PET-MAD-S 1.6+D3(BJ) (machine-learned potential) gives Cs3La2ScS6 (space group Cm, No. 8) a shear modulus (VRH average) of 20.37 GPa, a Hill-averaged Young's modulus of 52.64 GPa, a frequency of the highest optical mode at Γ in the computed cell of 265.7 cm⁻¹, an alloy formation enthalpy from the R3m parent compounds CsScS2 and CsLaS2 of 23.28 meV per atom, a ν_H of 0.292 and a longitudinal wave speed c_L in a polycrystal of 4.044 km s⁻¹.
PBEsol predicts that Al3N2P (space group Imm2, No. 44) has a shear modulus (VRH average) of 78.57 GPa, a Hill-averaged Young's modulus of 199.8 GPa, a ν_H of 0.271, a calculated Vickers hardness (empirical relation) of 11.86 GPa, a longitudinal wave speed c_L in a polycrystal of 9.192 km s⁻¹ and a polycrystalline transverse sound velocity of 5.149 km s⁻¹.
PET-MAD-S 1.6 (machine-learned potential) gives HfTi2Pt4P4 (space group I-42m) a shear modulus (VRH average) of 35.55 GPa, a Hill-averaged Young's modulus of 97.48 GPa, a c11 of 161.9 GPa, a c12 of 107.0 GPa, a c13 of 106.9 GPa and a c33 of 169.6 GPa.
PET-MAD-S 1.6 (machine-learned potential) gives Zr4AlSiN2 (space group P-6m2, No. 187) a shear modulus (VRH average) of 92.04 GPa, a Hill-averaged Young's modulus of 226.7 GPa, a c11 of 245.9 GPa, a c12 of 82.49 GPa, a c13 of 95.42 GPa and a c33 of 227.2 GPa.
MACE-MPA-0 (machine-learned potential) predicts that Ba4AsP (space group P4/mmm) has a shear modulus (VRH average) of 8.62 GPa, a Hill-averaged Young's modulus of 23.43 GPa, a c11 of 40.13 GPa, a c12 of 27.58 GPa, a c13 of 16.20 GPa and a c33 of 50.39 GPa.
rVV10 predicts that NiAlF6 (space group C2/m) has a shear modulus (VRH average) of 32.64 GPa, a Hill-averaged Young's modulus of 81.06 GPa, a largest on-site spin moment of 0.842 μB and a ν_H of 0.241.
PET-MAD-S 1.6 (machine-learned potential) predicts that Ga5N4Sb (space group R3m, No. 160) has a shear modulus (VRH average) of 39.20 GPa, a Hill-averaged Young's modulus of 103.8 GPa, a c11 of 240.7 GPa, a c12 of 94.40 GPa, a c13 of 17.68 GPa and a c33 of 174.0 GPa.
r2SCAN gives GeSiC2 (space group R3m) a shear modulus (VRH average) of 180.5 GPa, a Hill-averaged Young's modulus of 419.9 GPa, a c11 of 481.2 GPa, a c12 of 89.49 GPa and a c13 of 53.49 GPa.
PBEsol gives LiYSSe (space group R3m, No. 160) a shear modulus (VRH average) of 29.23 GPa, a Hill-averaged Young's modulus of 73.02 GPa, a c11 of 107.7 GPa, a c12 of 31.02 GPa and a c13 of 24.27 GPa.
PET-OMat-S (machine-learned potential) predicts that V4ZnAlC2 (space group P-6m2, No. 187) has a shear modulus (VRH average) of 106.5 GPa, a Hill-averaged Young's modulus of 259.8 GPa, a c11 of 298.3 GPa, a c12 of 84.60 GPa, a c13 of 90.03 GPa and a c33 of 267.0 GPa.
PET-OMat-S (machine-learned potential) predicts that Lu2NiZnSi2 (space group Pmm2, No. 25) has a shear modulus (VRH average) of 48.57 GPa, a Hill-averaged Young's modulus of 123.0 GPa, a ν_H of 0.266, a longitudinal wave speed c_L in a polycrystal of 4.314 km s⁻¹, a polycrystalline transverse sound velocity of 2.434 km s⁻¹ and a Debye characteristic temperature from elastic data of 308.2 K.
MACE-MPA-0 (machine-learned potential) predicts that Rb2AgNbO4 (space group I-4, No. 82) has a shear modulus (VRH average) of 8.69 GPa, a Hill-averaged Young's modulus of 24.11 GPa, a c11 of 62.33 GPa, a c12 of 25.45 GPa, a c13 of 32.63 GPa and a c33 of 33.37 GPa.
rVV10 predicts that AuTlBr4 (space group C2/m, No. 12) has a shear modulus (VRH average) of 5.19 GPa, a Hill-averaged Young's modulus of 14.19 GPa and a ν_H of 0.366.
MACE-MPA-0 (machine-learned potential) gives Ba4NaCuO6 (space group C2/m, No. 12) a shear modulus (VRH average) of 31.78 GPa, a Hill-averaged Young's modulus of 82.40 GPa, a frequency of the highest optical mode at Γ in the computed cell of 536.6 cm⁻¹, a ν_H of 0.296, a longitudinal wave speed c_L in a polycrystal of 4.457 km s⁻¹ and a polycrystalline transverse sound velocity of 2.397 km s⁻¹.
MACE-MPA-0 (machine-learned potential) gives CaLa2YRu (space group P4/mmm, No. 123) a shear modulus (VRH average) of 19.28 GPa, a Hill-averaged Young's modulus of 50.79 GPa, a c11 of 79.22 GPa, a c12 of 30.45 GPa, a c13 of 29.13 GPa and a c33 of 81.18 GPa.
SevenNet-0 (machine-learned potential) gives Ag2Pd2Ni (space group P2/m, No. 10) a shear modulus (VRH average) of 32.64 GPa, a Hill-averaged Young's modulus of 90.22 GPa, a frequency of the highest optical mode at Γ in the computed cell of 210.2 cm⁻¹, an alloy formation enthalpy from the R-3m parent compounds Pd4Ni and Ag4Ni of -46.87 meV per atom, a ν_H of 0.382 and a longitudinal wave speed c_L in a polycrystal of 4.053 km s⁻¹.